Calculations on YHfNbO6 (space group P-31c) with DD-RSH-CAM yield a computed lowest direct band-gap energy E<sub>dir</sub> of 6.566 eV.
Calculations on Cs<sub>2</sub>S<sub>2</sub>O<sub>5</sub> (space group P1) with r2SCAN (remark: doubtful) yield a harmonic mean of the directional hole effective masses of 8.030 m_e.